{"compound": "triclinic AgF6Si", "space_group": "P-1", "method": "PBE+D3", "theoretical E_gap [eV]": 0.00}
{"compound": "Sc4InN5", "space_group": "I4/m", "method": "PET-OMAD-S (machine-learned potential)", "volume [Å^3/atom]": 11.4}
{"compound": "tetragonal O6RuSr2Zr", "space_group": "I4/m", "method": "PBEsol", "volume [Å^3/atom]": 12.8}
{"compound": "rhombohedral GeS2Sb2Te2", "space_group": "R3m", "system": "freestanding sheet, 1 layer", "method": "LDA", "remark": "doubtful", "conduction band minimum below the vacuum level [eV]": 5.75}